First-principles data

1. clean copper (100) surface, ordered monolayer of the phosphonic acid C2H7O3P (R-PO(OH)2 → RPO3H* + ½ H2, R = ethyl), 5.26 molecules per nm², 2 per cell: r²SCAN+rVV10 on rev-vdW-DF2 geometries (remark: this kind of calculation missed its lab check; such changes were mostly too negative; a proton has passed between the heads, so the equation gives their average form) change in work function on coating -0.91 eV